DFT results

| Compound | Space group | System | Theory | Remark | Result |
|---|---|---|---|---|---|
| CuI | - | neutral iodine monovacancy in a sheet, 36-atom cell | GGA-PBEsol | doubtful: the moment doesn't fit the electron count, so bands are partly filled on this k-mesh | total spin magnetic moment of the cell 0.543 μ_B; maximum site-projected spin moment 0.046 μ_B |
| cubic KTaO3 | - | zinc-on-tantalum substitution, 1 in 8 | r²SCAN | - | total spin magnetic moment of the cell 3 μ_B; maximum site-projected spin moment 0.301 μ_B |
| tetragonal SiS2 | I-42d | Zn substituting for Si, 1 in 8 | rSCAN | - | total spin magnetic moment of the cell 2 μ_B; maximum site-projected spin moment 0.224 μ_B |
| BaZnSe2 | P42/m | indium-on-zinc substitution, 1 in 8 | r²SCAN | - | total spin magnetic moment of the cell 1 μ_B; maximum site-projected spin moment 0.183 μ_B |
| HfSnS3Se | P-1 | N substituting for S (site 1 of 3), 1 in 12 | BEEF-vdW | - | total spin magnetic moment of the cell 0.974 μ_B; maximum site-projected spin moment 0.541 μ_B |
| HfMnO4 | P2/c | neutral manganese monovacancy, 24-atom cell | revTPSS | not the ground state; doubtful | total spin magnetic moment of the cell 5 μ_B; maximum site-projected spin moment 2.479 μ_B |
| Cr4CoGaS8 | F-43m | bismuth-on-sulfur substitution (next to 1 Co and 3 Cr), 1 in 32 | r2SCAN+rVV10 | - | total spin magnetic moment of the cell 57 μ_B; maximum site-projected spin moment 3.088 μ_B |
| Cd4HgSe2Te3 | Cm | bismuth-on-tellurium substitution (site 2 of 3), 1 in 9 | MS-B86bl | doubtful: the moment doesn't fit the electron count, so bands are partly filled on this k-mesh | total spin magnetic moment of the cell 0.556 μ_B; maximum site-projected spin moment 0.091 μ_B |
| ramsdellite TiO2 | - | iridium-on-titanium substitution, 1 in 8 | LDA | - | total spin magnetic moment of the cell 0.997 μ_B; maximum site-projected spin moment 0.573 μ_B |
| cubic BaSnO3 | - | tungsten-on-barium substitution, 1 in 7 | GGA-PBEsol | doubtful: the cell isn't fully relaxed | total spin magnetic moment of the cell 2.963 μ_B; maximum site-projected spin moment 1.408 μ_B |
| CsBeBr3 | Cmc21 | tellurium-on-bromine substitution (next to 2 Be), 1 in 18 | GAM | - | total spin magnetic moment of the cell 1 μ_B; maximum site-projected spin moment 0.403 μ_B |
| Pt2NiGa | P4/mmm | aluminum-on-gallium substitution, 1 in 8 | r²SCAN | doubtful: the cells may be in different spin or electronic states, so their differences needn't come from the stated change | total spin magnetic moment of the cell 7.143 μ_B |